Simulation summary

Compound; Case; Functional; Remark; Ground-state intrinsic atomic orbital (IAO) charge on the zinc atom [e]
non-crystalline Al₂O₃ layer over a non-crystalline In₃GaZn₂O₈ underlayer; "Zn atom (bonded to 4 O at 1.92 to 2.07 Å; 0.8 Å into the amorphous In3GaZn2O8 from the interface) in a stack"; HSE; one small model of the interface; 1.53